(100) intermetallic TiPdAu2 surface [Pmmn, orthorhombic]; r²SCAN; surface energy γ 1.40 J/m2
scandium niobium germanide (Sc2Nb3Ge3) [Amm2, orthorhombic], (101)-oriented surface; r²SCAN; surface energy γ 1.87 J/m2
(221) A15 Ta3Au surface; r²SCAN; surface energy γ 2.52 J/m2
BiCuOSe (bismuth copper selenium oxide) [P4/nmm, tetragonal], (201)-oriented surface; r2SCAN+rVV10; surface energy γ 0.71 J/m2
calcium cobalt manganese oxide (Ca3CoMnO6) [C2/c, monoclinic], (11-1)-oriented surface; r2SCAN+U+rVV10; surface energy γ 1.35 J/m2
(001) Ag2SiS3 surface [P21/c, monoclinic]; r²SCAN; surface energy γ 0.22 J/m2
titanium mercury nitride (Ti4Hg2N) [Fd-3m, cubic], (210)-oriented surface; PBEsol; surface energy γ 1.55 J/m2
actinium germanide (AcGe2) [I41/amd, tetragonal], (110)-oriented surface; r²SCAN; surface energy γ 0.67 J/m2
strontium silver oxide (Sr3AgO4) [Pm-3m, cubic], (310)-oriented surface; r²SCAN (remark: perhaps lowered by a distortion); surface energy γ 0.75 J/m2
(10-1) Ag2Te2S surface [C2/m, monoclinic]; r2SCAN+rVV10 (remark: perhaps lowered by a distortion); surface energy γ 0.32 J/m2
zinc aluminum chromium oxide (Zn2Al3CrO8) [R-3m, rhombohedral], (02-21)-oriented surface; r²SCAN (remark: may be polar); surface energy γ 1.94 J/m2
promethium iridium silicide (PmIrSi2) [Cmcm, orthorhombic], (131)-oriented surface; r²SCAN; surface energy γ 1.47 J/m2